{"compound": "α-cristobalite SiO2 (101) with silanol number αOH = 4.9 nm⁻² (single silanols)", "system": "C atom (in C6H18N3O3Sn; bonded to 3 H and N; one of 5 alike) of the adsorbed product of the step O-Sn(NMe2)3* + O3 → O-Sn(NMe2)2(NMeCH2-OOOH)* (earlier: Sn(NMe2)4 binds at O-H and loses NMe2 as HNMe2), adsorbate coverage of 0.61 per nm²", "method": "PBEsol ΔSCF on r²SCAN+rVV10 geometries", "remark": "its lab check passed, but had no case like this; the product may have lower forms", "binding energy Eb of the carbon 1s level with respect to the vacuum level of the surface without adsorbates (calibrated to one measured line) [eV]": 291.29}
{"compound": "Ru(0001)-p(2×2)-O (θ = 1/4, hcp sites)", "system": "C atom (bonded to 3 H and N; C-N 1.41 Å; one of 2 alike) of intact adsorbed SiMe2(NMe2)2, adsorbate coverage of 0.99 per nm²", "method": "r²SCAN ΔSCF on r²SCAN+rVV10 geometries", "remark": "its lab check passed, but had no case like this", "C 1s binding energy (referenced to the Fermi level, calibrated to one measured line) [eV]": 285.19}